Calculated properties

Q: What does DFT (r2SCAN) give for Mg$_{4}$Pt$_{2}$In$_{3}$ [#12]?
A: The imaginary part of the interband dielectric function at 3 eV is 12 and the imaginary part of the interband dielectric function at 5 eV is 4.8.

Q: What does DFT (r2SCAN) give for Pd$_{8}$Sn$_{2}$Te [#139]?
A: The imaginary part of the interband dielectric function at 0.5 eV is 79, the imaginary part of the interband dielectric function at 0.75 eV is 52, the imaginary part of the interband dielectric function at 1 eV is 31, the imaginary part of the interband dielectric function at 1.25 eV is 30, the imaginary part of the interband dielectric function at 1.5 eV is 26 and the imaginary part of the interband dielectric function at 2 eV is 17.

Q: What does DFT (r2SCAN) give for Sr$_{2}$Pt$_{4}$Si$_{2}$As [#119]?
A: The imaginary part of the interband dielectric function at 3 eV is 8.0 and the imaginary part of the interband dielectric function at 5 eV is 6.4.

Q: What does DFT (r2SCAN) give for Ti$_{4}$PdAg [#123]?
A: The imaginary part of the interband dielectric function at 3 eV is 13 and the imaginary part of the interband dielectric function at 5 eV is 6.8.

Task: estimate the DFT (r2SCAN) result for Hf4GeN2 [Cmcm].
Answer: imaginary part of the interband dielectric function at 0.5 eV 38, imaginary part of the interband dielectric function at 0.75 eV 40, imaginary part of the interband dielectric function at 1 eV 45, imaginary part of the interband dielectric function at 1.25 eV 30, imaginary part of the interband dielectric function at 1.5 eV 24 and imaginary part of the interband dielectric function at 2 eV 19

Q: What does DFT (r2SCAN) give for Fe6Zn2B [Fm-3m]?
A: The imaginary part of the interband dielectric function at 0.5 eV is 61, the imaginary part of the interband dielectric function at 0.75 eV is 52, the imaginary part of the interband dielectric function at 1 eV is 32, the imaginary part of the interband dielectric function at 1.25 eV is 28, the imaginary part of the interband dielectric function at 1.5 eV is 30 and the imaginary part of the interband dielectric function at 2 eV is 19.

Task: estimate the DFT (r2SCAN) result for BaSr4Zn [P4/mmm].
Answer: imaginary part of the interband dielectric function at 3 eV 4.0 and imaginary part of the interband dielectric function at 5 eV 2.3

Task: estimate the DFT (r2SCAN) result for RbAu$_{2}$Pb$_{2}$ [#12].
Answer: imaginary part of the interband dielectric function at 0.5 eV 24, imaginary part of the interband dielectric function at 0.75 eV 25, imaginary part of the interband dielectric function at 1 eV 20, imaginary part of the interband dielectric function at 1.25 eV 14, imaginary part of the interband dielectric function at 1.5 eV 13 and imaginary part of the interband dielectric function at 2 eV 16